Computed values

r2SCAN+rVV10 run on Rb₂AuHCl₆ in I4/mmm, tetragonal finished: electrons per atom (filled shells, Rb 4p) = 6.0, band centre from the valence band top (filled shells, Rb 4p) = -9.02 eV, electrons per atom (filled shells, Au 5d) = 9.0, band centre from the valence band top (filled shells, Au 5d) = -3.75 eV, electrons per atom (filled shells, H 1s) = 0.5, band centre from the valence band top (filled shells, H 1s) = -4.84 eV